Computed values

Crystal	System	Method	Remark	Gallium 2p3/2 core-electron binding energy shift (ΔCEBE) from the same level in the substrate [eV]
amorphous InGaZnO<sub>4</sub> with 6.9 OH groups/nm²	Ga atom (in C2H6Ga; bonded to 2 C, and to 2 O of the surface) of reacted GaMe3 (split into C2H6Ga (on O) and CH3 (on Ga)), areal coverage of 0.86 per square nanometer	HSE06 ΔSCF on r2SCAN+rVV10 geometries	its lab check passed, but had no case like this; one small patch, and a learned potential made the glass; the surface is metastable, as it has a lower form; other products may be lower	-0.02